Cu2Ga4As2Se3S (space group C2) was studied in hybrid DFT (HSE06) (remark: doubtful: it includes the strain energy of another functional's geometry), where its CuGa₂AsSe₂–CuGa₂AsS₂ mixing energy (I4̄m2 endmembers as reference) equals 0.683 meV per atom.

orthorhombic W₂GeP (space group Cmm2) was studied in PET-OMAD-S (machine-learned potential), where its volume per atom equals 14.4 Å³ per atom.